Calculated properties

ωB97X-D3(BJ) gives gas-phase H₂O activation by Ni(PF₃)₃ through oxidative addition to yield NiH(OH)(PF₃)₃ a Hirshfeld atomic charge on nickel in reactant 1 of -0.19 e, a separation between the O and H atoms of the second reactant's reacting bond of 0.96 Å, a Mayer bond index for the O-H bond that reacts in the second reactant of 1.00 and a Hirshfeld charge on O in the second reactant of -0.33 e.